First-principles data

V4Mo5 (I4/mmm, #139)
functional: SCAN+rVV10
remark: doubtful: it includes the strain energy of another functional's geometry
formation enthalpy: -0.14 eV per atom

ordered Pb2CdTe0.5S0.5Se2 (C2, #5)
functional: HSE06
formation enthalpy: -0.55 eV per atom

In3S4 (Cmmm, #65)
functional: PBEsol
formation enthalpy: -0.58 eV per atom

AgCdGaTe2Se (Cc, #9)
functional: PET-OMat-S (machine-learned potential)
formation enthalpy: -0.39 eV per atom

YAgS2 (P-42_1m, #113)
functional: optB86b-vdW
remark: doubtful: it includes the strain energy of another functional's geometry
formation enthalpy: -1.49 eV per atom

LaY3Ru4Pb4Si4 (Cm, #8)
functional: HSE06
formation enthalpy: -0.76 eV per atom

Fe6PdNi5 (Cmmm, #65)
functional: r²SCAN
formation enthalpy: -0.09 eV per atom

PdAu3Sn6 (P3m1, #156)
functional: HSE06
remark: doubtful: it includes the strain energy of another functional's geometry
formation enthalpy: -0.20 eV per atom

HfSc2MnRu2 (I4/mmm, #139)
functional: r²SCAN
remark: doubtful: it includes the strain energy of another functional's geometry
formation enthalpy: -0.49 eV per atom

yttrium(III) phosphate (P6_222, #180)
functional: PBEsol
formation enthalpy: -2.86 eV per atom

Hf3Ir3Co3Al2In (Imm2, #44)
functional: r²SCAN+rVV10
remark: doubtful: it includes the strain energy of another functional's geometry
formation enthalpy: -0.76 eV per atom

PtCuAl4 (C2/m, #12)
functional: SG4
remark: doubtful: it includes the strain energy of another functional's geometry
formation enthalpy: -0.48 eV per atom

CuAu3Li16 (I4/m)
functional: r²SCAN
formation enthalpy: -0.23 eV per atom

CaSiN2 (I-42d)
functional: PET-OMat-S (machine-learned potential)
formation enthalpy: -1.28 eV per atom

NiAuSn3 (P2_1/c, #14)
functional: HSE06
remark: doubtful: it includes the strain energy of another functional's geometry
formation enthalpy: -0.09 eV per atom

Ca2NiCuSn4 (Amm2, #38)
functional: LDA
remark: doubtful: it includes the strain energy of another functional's geometry
formation enthalpy: -0.40 eV per atom

Y6ZnSe5 (C2/m, #12)
functional: r²SCAN
formation enthalpy: -1.81 eV per atom

TaNb2Al (P4/mmm, #123)
functional: optPBE-vdW
remark: doubtful: it includes the strain energy of another functional's geometry
formation enthalpy: -0.16 eV per atom

TaWMo2C4 (P3m1, #156)
functional: HSE06
remark: doubtful: it includes the strain energy of another functional's geometry
formation enthalpy: -0.20 eV per atom

Ca3Cu7MgZn (R-3m, #166)
functional: MS-PBEl
remark: doubtful: it includes the strain energy of another functional's geometry
formation enthalpy: -0.08 eV per atom

Cd2SPo (I-42d, #122)
functional: HSE06
formation enthalpy: -0.54 eV per atom

KSr2BiO5 (Immm, #71)
functional: MACE-MPA-0 (machine-learned potential)
formation enthalpy: -2.06 eV per atom

ordered In0.125Ga0.875 (I4/mmm, #139)
functional: PBEsol
formation enthalpy: 0.04 eV per atom

V2MnNi3Ga2 (Pn-3m, #224)
functional: BEEF-vdW
remark: doubtful: it includes the strain energy of another functional's geometry
formation enthalpy: -0.25 eV per atom